Calculations on neutral B in an interstitial position (B_i) in Y3Cu2Ga7 (R-3m) (48-atom supercell, elemental reference states) with DFT-HSE06 (remark: doubtful: it includes the strain energy of another functional's geometry) yield a defect formation energy of 2.37 eV. With GW (G0W0@r2SCAN), we obtain for neutral antisite S on the Sn sublattice (S_Sn) in TiSnS4 (P2221) (24 atoms per supercell) a calculated maximum gap around the Fermi energy of 1.924 eV and a calculated occupied-unoccupied gap of 1.924 eV. With GAM, we obtain for Ca replacing Ta (Ca_Ta) (12-fold site) in Ta3B2 (P4/mbm) (1/18 substitution) (remark: doubtful: it includes the strain energy of another functional's geometry) a substitution energy of 5.74 eV. Calculations on Zn replacing Cu (Zn_Cu) in AgCuF6 (R-3) (1/4 substitution) with PET-OMat-S (machine-learned potential) yield a substitution energy of -1.64 eV. With DFT-HSE06, we obtain for MnCoPt6Pd2Ni2 (Pm) a magnetic moment of 0.93 μB per atom. With optB86b-vdW, we obtain for Pb replacing Sb (Pb_Sb) (site 1 of 2) in SnSb4Te7 (P-3m1) (1/12 substitution) (remark: doubtful: it includes the strain energy of another functional's geometry) a substitution energy of -0.35 eV. Calculations on a neutral missing Sc atom (v_Sc) (next to 1 Rh, 3 Sc and 12 Zn) in Sc3RhZn8 (Cm) (36-atom supercell, elemental reference states) with vdW-DF3-opt2 (remark: doubtful: it includes the strain energy of another functional's geometry) yield a defect formation energy of 2.24 eV. With DFT (LDA), we obtain for Mo substituting for Zr (7-fold site) in Zr5InPb3 (P63/mcm) (1 in 20) (remark: doubtful: it includes the strain energy of another functional's geometry) a substitution energy of 1.97 eV.